Simulation summary

formula & functional & remark & result & expt. \\
\hline
BiAlO3/NaSbO3 on LSAT(001) & a dielectric-dependent hybrid with spin–orbit coupling & - & VBM of BiAlO3 relative to NaSbO3 1.32 eV; theoretical energy gap of BiAlO3 2.88 eV; theoretical energy gap of NaSbO3 3.63 eV & - \\
β-Al0.25In0.25Ga1.5O3/β-AlxIn1−xGaO3 (x = 0.5) heterojunction, pseudomorphic on β-Al0.25In0.25Ga1.5O3(−201) & a dielectric-dependent hybrid with spin–orbit coupling & this method failed a lab check: barrier for holes & VBM of β-Al0.25In0.25Ga1.5O3 relative to β-Al0.5In0.5GaO3 -0.251 eV & - \\
InxGa1−xN (x = 0.125)/aluminum nitride heterojunction, pseudomorphic on GaN(0001) & HSE06 with spin–orbit coupling & this method failed a lab check: barrier for holes & VBM of In0.125Ga0.875N relative to AlN 0.619 eV & - \\
Al0.8125Ga0.1875N/GaN on Al0.5Ga0.5N(10−10) & HSE06 with spin–orbit coupling & this method failed a lab check: barrier for holes & VBM of Al0.8125Ga0.1875N relative to GaN -0.685 eV & - \\
germanium/zinc selenide heterojunction, pseudomorphic on Ge(110) & HSE06 with spin–orbit coupling & - & VBM of Ge relative to ZnSe 1.55 eV; theoretical energy gap of Ge 0.716 eV; theoretical energy gap of ZnSe 2.32 eV & the interface of Ge with ZnSe: valence band offset 1.4 eV (in size) \\
Ge1−xSnx (x = 0.125)/Si1−xGex (x = 0.59375) heterojunction, pseudomorphic on Si0.5Ge0.5(001) & HSE06 with spin–orbit coupling & - & VBM of Ge0.875Sn0.125 relative to Si0.40625Ge0.59375 0.681 eV; theoretical energy gap of Si0.40625Ge0.59375 0.955 eV & - \\
strontium hafnate/SrZrxHf1−xO3 (x = 0.5) heterojunction, pseudomorphic on SrZr0.5Hf0.5O3(001) & a dielectric-dependent hybrid with spin–orbit coupling & - & VBM of SrHfO3 relative to SrZr0.5Hf0.5O3 0.0165 eV; theoretical energy gap of SrHfO3 6.44 eV; theoretical energy gap of SrZr0.5Hf0.5O3 6.17 eV & - \\
calcium stannate/silver niobate heterojunction, pseudomorphic on Sr0.5Ca0.5HfO3(001) & a dielectric-dependent hybrid with spin–orbit coupling & - & VBM of CaSnO3 relative to AgNbO3 -1.50 eV; theoretical energy gap of CaSnO3 4.61 eV; theoretical energy gap of AgNbO3 2.21 eV & - \\
HgxZn1−xSe (x = 0.5)/InxGa1−xAs (x = 0.4375) heterojunction, pseudomorphic on InP(110) & HSE06 with spin–orbit coupling & - & VBM of Hg0.5Zn0.5Se relative to In0.4375Ga0.5625As -0.498 eV; theoretical energy gap of Hg0.5Zn0.5Se 0.850 eV; theoretical energy gap of In0.4375Ga0.5625As 0.601 eV & - \\
Al0.8125Ga0.1875As0.8125Sb0.1875/MgS on GaAs(110) & HSE06 with spin–orbit coupling & - & VBM of Al0.8125Ga0.1875As0.8125Sb0.1875 relative to MgS 2.75 eV; theoretical energy gap of Al0.8125Ga0.1875As0.8125Sb0.1875 1.48 eV; theoretical energy gap of MgS 4.53 eV & - \\
β-AlxIn1−xGaO3 (x = 0.75)/β-(AlxGa1−x)2O3 (x = 0.75) heterojunction, pseudomorphic on β-Al0.5Ga1.5O3(001) & a dielectric-dependent hybrid with spin–orbit coupling & this method failed a lab check: barrier for holes & VBM of β-Al0.75In0.25GaO3 relative to β-Al1.5Ga0.5O3 0.264 eV & - \\
PbTiO3/NaSbO3 on LaAl0.5Ga0.5O3(001) & a dielectric-dependent hybrid with spin–orbit coupling & - & VBM of PbTiO3 relative to NaSbO3 2.31 eV; theoretical energy gap of PbTiO3 2.24 eV; theoretical energy gap of NaSbO3 3.76 eV & - \\
AlxGa1−xN (x = 0.1875)/In0.1875Al0.3125Ga0.5N heterojunction, pseudomorphic on Al0.1875Ga0.8125N(0001) & HSE06 with spin–orbit coupling & this method failed a lab check: barrier for holes & VBM of Al0.1875Ga0.8125N relative to In0.1875Al0.3125Ga0.5N -0.140 eV & - \\
GaAs0.5P0.5/Ge on Ge(110) & HSE06 with spin–orbit coupling & - & VBM of GaAs0.5P0.5 relative to Ge -0.745 eV; theoretical energy gap of GaAs0.5P0.5 1.64 eV; theoretical energy gap of Ge 0.716 eV & - \\
lead titanate/sodium antimonate heterojunction, pseudomorphic on CaTiO3(001) & a dielectric-dependent hybrid with spin–orbit coupling & - & VBM of PbTiO3 relative to NaSbO3 2.42 eV; theoretical energy gap of PbTiO3 2.17 eV; theoretical energy gap of NaSbO3 3.94 eV & - \\
AlxGa1−xN (x = 0.3125)/AlxGa1−xN (x = 0.125) heterojunction, pseudomorphic on GaN(0001) & HSE06 with spin–orbit coupling & this method failed a lab check: barrier for holes & VBM of Al0.3125Ga0.6875N relative to Al0.125Ga0.875N -0.112 eV & - \\
KxNa1−xSbO3 (x = 0.5)/lead titanate heterojunction, pseudomorphic on La0.5Y0.5Ga0.25Sc0.75O3(001) & a dielectric-dependent hybrid with spin–orbit coupling & - & VBM of K0.5Na0.5SbO3 relative to PbTiO3 -1.66 eV; theoretical energy gap of K0.5Na0.5SbO3 2.19 eV; theoretical energy gap of PbTiO3 2.43 eV & - \\
InxGa1−xSb (x = 0.1875)/In0.1875Al0.8125As0.25Sb0.75 heterojunction, pseudomorphic on GaSb(001) & HSE06 with spin–orbit coupling & - & VBM of In0.1875Ga0.8125Sb relative to In0.1875Al0.8125As0.25Sb0.75 0.545 eV; theoretical energy gap of In0.1875Ga0.8125Sb 0.425 eV & - \\
CaxPb1−xTiO3 (x = 0.5)/NaTaxSb1−xO3 (x = 0.25) heterojunction, pseudomorphic on LaAlO3(001) & a dielectric-dependent hybrid with spin–orbit coupling & - & VBM of Ca0.5Pb0.5TiO3 relative to NaTa0.25Sb0.75O3 2.55 eV; theoretical energy gap of Ca0.5Pb0.5TiO3 2.05 eV; theoretical energy gap of NaTa0.25Sb0.75O3 4.98 eV & - \\
Ca0.5Pb0.5Zr0.75Sn0.25O3/strontium stannate heterojunction, pseudomorphic on BaSnO3(001) & a dielectric-dependent hybrid with spin–orbit coupling & - & VBM of Ca0.5Pb0.5Zr0.75Sn0.25O3 relative to SrSnO3 1.39 eV; theoretical energy gap of Ca0.5Pb0.5Zr0.75Sn0.25O3 4.45 eV; theoretical energy gap of SrSnO3 3.93 eV & - \\
zinc selenide/InxAl1−xP (x = 0.75) heterojunction, pseudomorphic on In0.75Al0.25P(110) & HSE06 with spin–orbit coupling & - & VBM of ZnSe relative to In0.75Al0.25P -0.277 eV; theoretical energy gap of ZnSe 2.06 eV; theoretical energy gap of In0.75Al0.25P 1.96 eV & - \\
InxGa1−xAs (x = 0.9375)/Al0.3125Ga0.6875As0.375Sb0.625 heterojunction, pseudomorphic on In0.875Al0.125As(001) & HSE06 with spin–orbit coupling & - & VBM of In0.9375Ga0.0625As relative to Al0.3125Ga0.6875As0.375Sb0.625 -0.297 eV; theoretical energy gap of In0.9375Ga0.0625As 0.322 eV & - \\
calcium stannate/KxNa1−xSbO3 (x = 0.5) heterojunction, pseudomorphic on GdScO3(001) & a dielectric-dependent hybrid with spin–orbit coupling & - & VBM of CaSnO3 relative to K0.5Na0.5SbO3 -0.171 eV; theoretical energy gap of CaSnO3 4.95 eV; theoretical energy gap of K0.5Na0.5SbO3 2.19 eV & - \\
β-Ga2O3/β-Al1.5Ga0.5O3 on β-Al1.25Ga0.75O3(010) & a dielectric-dependent hybrid with spin–orbit coupling & this method failed a lab check: barrier for holes & VBM of β-Ga2O3 relative to β-Al1.5Ga0.5O3 0.160 eV & - \\
β-Al0.5In0.25Ga1.25O3/β-Al1.25In0.5Ga0.25O3 heterojunction, pseudomorphic on β-Al1.25In0.5Ga0.25O3(010) & a dielectric-dependent hybrid with spin–orbit coupling & this method failed a lab check: barrier for holes & VBM of β-Al0.5In0.25Ga1.25O3 relative to β-Al1.25In0.5Ga0.25O3 0.257 eV & - \\
La0.5Y0.5Sc0.75Lu0.25O3/lanthanum scandate heterojunction, pseudomorphic on LaScO3(001) & a dielectric-dependent hybrid with spin–orbit coupling & - & VBM of La0.5Y0.5Sc0.75Lu0.25O3 relative to LaScO3 0.225 eV; theoretical energy gap of La0.5Y0.5Sc0.75Lu0.25O3 6.14 eV; theoretical energy gap of LaScO3 6.17 eV & - \\
gallium nitride/aluminum nitride heterojunction, pseudomorphic on Al0.625Ga0.375N(10−10) & HSE06 with spin–orbit coupling & this method failed a lab check: barrier for holes & VBM of GaN relative to AlN 0.916 eV & the interface of AlN with GaN: valence band offset 0.67 eV (GaN's edge is the higher, approximately corrected for piezoelectric fields, XPS) \\
AlxGa1−xN (x = 0.1875)/AlxGa1−xN (x = 0.8125) heterojunction, pseudomorphic on Al0.1875Ga0.8125N(0001) & HSE06 with spin–orbit coupling & this method failed a lab check: barrier for holes & VBM of Al0.1875Ga0.8125N relative to Al0.8125Ga0.1875N 0.348 eV & - \\
AlxGa1−xN (x = 0.375)/InxGa1−xN (x = 0.375) heterojunction, pseudomorphic on In0.125Ga0.875N(0001) & HSE06 with spin–orbit coupling & this method failed a lab check: barrier for holes & VBM of Al0.375Ga0.625N relative to In0.375Ga0.625N -0.491 eV & - \\
β-Al0.5In0.25Ga1.25O3/β-Al1.25In0.5Ga0.25O3 heterojunction, pseudomorphic on β-Ga2O3(010) & a dielectric-dependent hybrid with spin–orbit coupling & this method failed a lab check: barrier for holes & VBM of β-Al0.5In0.25Ga1.25O3 relative to β-Al1.25In0.5Ga0.25O3 0.231 eV & - \\
In0.9375Al0.0625As0.3125P0.6875/Hg0.25Zn0.75Se0.25Te0.75 heterojunction, pseudomorphic on InAs0.5P0.5(110) & HSE06 with spin–orbit coupling & - & VBM of In0.9375Al0.0625As0.3125P0.6875 relative to Hg0.25Zn0.75Se0.25Te0.75 -0.294 eV; theoretical energy gap of In0.9375Al0.0625As0.3125P0.6875 0.995 eV; theoretical energy gap of Hg0.25Zn0.75Se0.25Te0.75 1.15 eV & - \\
β-Ga2O3/β-AlGaO3 heterojunction, pseudomorphic on β-Al0.5In0.25Ga1.25O3(010) & a dielectric-dependent hybrid with spin–orbit coupling & this method failed a lab check: barrier for holes & VBM of β-Ga2O3 relative to β-AlGaO3 0.0227 eV & - \\